Simulation summary

Calculations on zinc-blende beryllium selenide with r2SCAN, Reuss's bound at 300 K yield a B$_{R}$ (300 K, r2SCAN) of 76.7 GPa. In experiments on it, the bulk modulus is 92 GPa (zincblende).